Formula, Symmetry, Method, Remark, Enthalpy of formation [eV/atom]
InScAl2N4, R-3m, GGA-PBEsol, -, -1.1
MgTi11Si8, P4/m, AM05, doubtful: it includes the strain energy of another functional's geometry, -0.8
HfTiSe3Te, P2_1/m, r2SCAN+rVV10, doubtful: it includes the strain energy of another functional's geometry, -1.2
PbCO4, I4_1md, r²SCAN, doubtful: it includes the strain energy of another functional's geometry, -0.9
fluorite-type PtGa2, -, r²SCAN, -, -0.6
Hf2Ti3B2C3, Cm, LDA, doubtful: it includes the strain energy of another functional's geometry, -0.7
ZrTiV2O8, Cm, GGA-PBE, doubtful: it includes the strain energy of another functional's geometry, -2.8
GeSb2S2Te2, Cm, r²SCAN, -, -0.1
Ge2ScSbTe5, Cm, rev-vdW-DF2, -, -0.4
Al6N5P, P3m1, GGA-PBEsol, -, -1.2
HfGe2TiO8, C2/m, WC, doubtful: it includes the strain energy of another functional's geometry, -2.5
Na4VO4, I-4, LDA, -, -2.1